Calculated properties

- m-HfO2, pair made of an aluminum atom occupying a hafnium lattice site and a zirconium atom occupying a hafnium lattice site (Al_Hf–Zr_Hf), charge 0, spin 1/2, about C1 symmetry, nucleus: O with 3 Hf at 2.02 to 2.16 Å, 2.93 Å from the atom with the most spin: HSE06 hybrid DFT (remark: a lower, rearranged state exists) principal ¹⁷O hyperfine value (smallest in size) 0.23 MHz, principal ¹⁷O hyperfine value (middle in size) 0.50 MHz, principal ¹⁷O hyperfine value (largest in size) -12.2 MHz, core-polarization part of the isotropic ¹⁷O hyperfine coupling 3.38 MHz
- V_N near the interface of coherently strained Al0.5Ga0.5N on GaN(0001), interface 2: N-polar GaN(000-1) against Al0.5Ga0.5N, site 6.1 Å into GaN with 4 Ga neighbours: HSE06 hybrid DFT (remark: one site in one model; this method missed its lab check) effective correlation energy U (charge +2) -0.10 eV, effective correlation energy U (charge +1) 2.68 eV, effective correlation energy U (charge 0) 0.06 eV
- GaF3(01-12), fivefold site, reaction Ga(NMe3)* + 3 F* → Ga vacancy + GaF3(NMe3)(g) at a top Ga atom (originally bonded to 5 F), 2.01 nm² surface cell: ωB97M-V//r2SCAN+rVV10 (remark: not checked against measurements) desorption energy of the etch product 4.66 eV
- fluorinated (-111) facet of m-ZrO2 carrying 18.0 F per square nanometre, reaction Zr(acac)* + 3 F* → Zr vacancy + ZrF3(acac)(g) at a top Zr atom (originally bonded to 6 F; already out on the surface, 6.4 Å from its lattice site), restructured surface, 1.33 nm² supercell: rev-vdW-DF2//r2SCAN+rVV10 (remark: not checked against measurements; includes a rearrangement of the surface; the surface has many rebuilt forms, and lower ones may exist; the surface is metastable, as it has a lower form) desorption energy of the etch product 2.63 eV